First-principles data

crystal & symmetry & case & theory & result \\
\hline
SrPtAl & P-62m, #189 & on the lattice of CaPtAl & vdW-DF3-opt1 & DOS near E$_{F}$ (about ±0.2 eV) 0.498 states/eV per atom \\
Sr$_{2}$NiGe & R3m, #160 & - & DFT (LDA) & DOS near E$_{F}$ (about ±0.2 eV) 0.838 states/eV per atom; Fermi velocity averaged over the Fermi surface 2.393 10⁵ m/s \\